1. NiCo₂Sn₂ (Pmma): DFT (LDA) net spin moment 0.0 Bohr magnetons per atom